Bi on Cu's site at the coherent twin boundary on (111) in Cu (Fm-3m) was studied in r2SCAN meta-GGA (remark: this method missed its lab check), where its Δγ per 1% of sites (dilute random solution estimate) equals -4.9 mJ/m².

Within r²SCAN (VASP), substitutional Ti on the Al site at the (111) intrinsic stacking fault in Al (Fm$\bar{3}$m) (remark: this method missed its lab check; the reference site may not be converged) is found to have a Δγ per 1% of sites (dilute random solution estimate) of -7.3 mJ/m².

Substitutional Rh on the Ag site at the (111) intrinsic stacking fault in Ag (Fm$\bar{3}$m) was studied in r2SCAN meta-GGA (remark: this method missed its lab check), where its Δγ per 1% of sites (dilute random solution estimate) equals 2.1 mJ/m².

Within r2SCAN meta-GGA, substitutional Fe solute on the Au site at a coherent (111) twin boundary in Au (Fm$\bar{3}$m) (remark: this method missed its lab check; an electronic state is unsure) is found to have a Δγ per 1% of sites (dilute random solution estimate) of 0.8 mJ/m².

Substitutional Pt solute on the Ru site at a coherent (111) twin boundary in Ru (Fm$\bar{3}$m) was studied in r2SCAN meta-GGA (remark: this method missed its lab check; the reference site may not be converged), where its Δγ per 1% of sites (dilute random solution estimate) equals 12.8 mJ/m².

Sb on P's site at the intrinsic stacking fault on (111) in GaP (F-43m) (charge 0) was studied in r²SCAN (VASP) (remark: not checked against measurements; no larger than its uncertainty), where its change in the fault energy per 1% of sites (of the P sites, estimated for a dilute random solution) equals -0.1 mJ/m².

Within r2SCAN meta-GGA, Co on Rh's site at the coherent twin boundary on (111) in Rh (Fm-3m) (remark: this method missed its lab check) is found to have a Δγ per 1% of sites (dilute random solution estimate) of -4.0 mJ/m².

Hf on Ir's site at the coherent twin boundary on (111) in Ir (Fm-3m) was studied in r2SCAN meta-GGA (remark: this method missed its lab check; the reference site may not be converged), where its Δγ per 1% of sites (dilute random solution estimate) equals -10.4 mJ/m².

Within r2SCAN meta-GGA, substitutional Al on the Pt site at the (111) intrinsic stacking fault in Pt (Fm$\bar{3}$m) (remark: this method missed its lab check) is found to have a Δγ per 1% of sites (dilute random solution estimate) of -3.5 mJ/m².

Pb solute atom at an Re lattice site near the I2 SF on (0001) of Re (P6$_3$/mmc) was studied in r2SCAN meta-GGA (remark: this method missed its lab check; the reference site may not be converged), where its Δγ per 1% of sites (dilute random solution estimate) equals -3.9 mJ/m².

Fe solute atom at an Ti lattice site near the I2 SF on (0001) of Ti (P6$_3$/mmc) was studied in r2SCAN meta-GGA (remark: this method missed its lab check; this method probably overstates the magnetism), where its Δγ per 1% of sites (dilute random solution estimate) equals -16.2 mJ/m².

Ti on Os's site at the I2 stacking fault on (0001) in Os (P63/mmc) was studied in r2SCAN meta-GGA (remark: this method missed its lab check), where its Δγ per 1% of sites (dilute random solution estimate) equals -15.2 mJ/m².